Simulation summary

At the a mean-field microkinetic model on RPBE//rev-vdW-DF2 (worse than guessing on published processes) level, the [RhCl(PF3)2]2/purge/Si3H8/purge sequence for thermal RhSi ALD on MnP-structured RhSi(011) with Si termination (cell axes b < a < c) (doses: 10 Pa for 2 s then 100 Pa for 10 s, with 5 s purges) (remark: this model missed its lab check; growth from the precursor alone may be false; some by-products' volatility is assumed; saturation is unsure, as dense layers rebuild the surface; no growth of RhSi; that may be false, as this functional puts deposition too far uphill; not yet steady) shows a net Rh growth per cycle (100 °C) of 0.00 atoms/nm², a net Si growth per cycle (100 °C) of 0.00 atoms/nm², a net Rh growth per cycle (200 °C) of 0.00 atoms/nm² and a net Si growth per cycle (200 °C) of 0.016 atoms/nm².

According to a mean-field microkinetic model on optB88-vdW//rev-vdW-DF2 (worse than guessing on published processes), the Rh(acac)3/CH$_3$CH$_2$OH thermal ALD process for Rh on Rh(111) (doses: 10 Pa for 2 s then 100 Pa for 10 s, with 5 s purges, acac: acetylacetonate) (remark: this model missed its lab check; the model has no sink for the precursor's carbon, so any that stays limits growth; no growth of Rh, with solid C favoured; that may be false, as this functional puts deposition too far uphill) has a net Rh growth per cycle (200 °C) of 0.00 atoms/nm², a net Rh growth per cycle (300 °C) of 0.00 atoms/nm² and a net Rh growth per cycle (400 °C) of 0.00 atoms/nm².